Calculated properties

Compound & Space group & System & Method & Result \\
\hline
Ca3Al2O6 & I4/mmm & - & PBEsol & bulk modulus 144 GPa \\
calcium lanthanum selenide CaLa$_{2}$Se$_{4}$ & P2/m, monoclinic & H$_{\mathrm{i}}$ (q = 0), supercell of 28 atoms & HSE06 & calculated widest gap near the Fermi level 2.067 eV; calculated gap between filled and empty levels 0.000 eV \\
WMoIrRh & Pmmm & - & LDA & density of states within about 0.4 eV of the Fermi level 0.585 states/eV per atom \\
intermetallic Pt$_{4}$Au$_{3}$ & R$\bar{3}$m, rhombohedral & Pd$_{\mathrm{Pt}}$ (site 1 of 2), 25% Pd substitution & LAK & density of states within about 0.4 eV of the Fermi level 0.927 states/eV per atom \\
Ga$_{2}$GeBi & I$\bar{4}$2d, tetragonal & (1 1 0) slab, slab thickness = 8.5 Å & PBEsol & density of states within about 0.2 eV of the Fermi level 0.127 states/eV per atom \\
zirconium titanium oxide Zr$_{2}$TiO$_{4}$ & Fmmm, orthorhombic & - & v2-sregTM & reflectance at 589 nm 66.15 %; refractive index at 589 nm 1.983; refractive index at 193 nm 2.185; extinction coefficient at 193 nm 0.601 \\
In2AlP3 & P21 & neutral Al vacancy, 24-atom cell & LDA & calculated widest gap near the Fermi level 0.207 eV; calculated gap between filled and empty levels 0.000 eV \\
gallium aluminum sulfide GaAlS$_{3}$ & Cmc2$_{1}$, orthorhombic & atomically thin sheet, 1-layer & rVV10 & cleavage energy 0.4 J/m² \\
intermetallic Sr$_{3}$Rh$_{2}$Zn & R$\bar{3}$c, rhombohedral & La$_{\mathrm{Sr}}$, site fraction 1/12 & AM05 & density of states within about 0.4 eV of the Fermi level 0.465 states/eV per atom \\
intermetallic FeCo$_{4}$Ni$_{2}$ & R3m, rhombohedral & - & r2SCAN & density of states within about 0.2 eV of the Fermi level 0.854 states/eV per atom; spin polarisation near the Fermi level -68.93 %; largest spin moment on one atom 2.837 μB \\
intermetallic NbPd$_{4}$ & I4/m, tetragonal & (1 0 0) slab, slab thickness = 12.5 Å & WC & work function 4.3 eV \\
lanthanum yttrium sulfide LaY$_{3}$S$_{6}$ & P2$_{1}$/m, monoclinic & (0 1 0) slab, slab thickness = 7.9 Å & LDA & ionization energy 5.8 eV \\